Simulation summary

iron cobalt antimonide (Fe4CoSb4) (I4/m) | SevenNet-l3i5 (machine-learned potential) | formation energy from the elements: 0.01 eV per atom
Sn4GeSi3 (R3m), In substituting for Sn (site 1 of 4), 1 in 16 | HSE12 | average DOS within approximately ±0.4 eV of the Fermi level: 0.097 states/eV per atom
LaIr2GeSi (I4mm), (100) facet, film 8.3 angstroms in thickness | DFT (r2SCAN) | average DOS within approximately ±0.2 eV of the Fermi level: 0.411 states/eV per atom
Co3Cu intermetallic (P4/mmm) | DFT-PBEsol | average DOS within approximately ±0.4 eV of the Fermi level: 1.099 states/eV per atom | spin polarization near E_F: -64.65 % | largest local spin magnetic moment μ_spin: 1.639 μB
tantalum cobalt germanide (TaCo6Ge6) (P6/mmm) | PET-OMat-S (machine-learned potential) | lowest zone-center optical phonon frequency (negative if imaginary): -99.96 cm-1
Fe5PtPd4 intermetallic (P4/mmm), (110) facet, film 7.6 angstroms in thickness | DFT-PBEsol | average DOS within approximately ±0.2 eV of the Fermi level: 0.997 states/eV per atom | spin polarization near E_F: -64.14 % | largest local spin magnetic moment μ_spin: 3.164 μB
ordered Mg0.8Zn0.2In (P4/mmm), (110) facet, film 8.9 angstroms in thickness | DFT (r2SCAN) | electron work function: 4.02 eV
LiCuHPS4 (P1) | DFT (r2SCAN) | Hill shear modulus: 17.05 GPa | E_Hill: 43.44 GPa | highest Gamma-point phonon wavenumber of the calculated cell: 2286 cm-1 | Poisson's ratio (Voigt–Reuss–Hill average): 0.274 | polycrystalline P-wave velocity: 4.533 km/s | polycrystalline shear wave velocity: 2.530 km/s
W2IrRh intermetallic (P4/mmm), (110) facet, film 7.7 angstroms in thickness | DFT-PBEsol | γ_surf: 3.64 J/m2
Ti2MnFeRh2Al2 (P-4m2) | hybrid DFT (HSE06) | average DOS within approximately ±0.4 eV of the Fermi level: 0.330 states/eV per atom | spin polarization near E_F: 14.44 % | largest local spin magnetic moment μ_spin: 3.703 μB
Sc3GeN (P4/mbm), (100) facet, film 6.1 angstroms in thickness | r²SCAN+SOC | calculated VBM–CBM gap: 0.00 eV
Co2Pd2Ni intermetallic (I4mm), (110) facet, film 3.7 angstroms in thickness | hybrid DFT (HSE06) | calculated VBM–CBM gap: 0.00 eV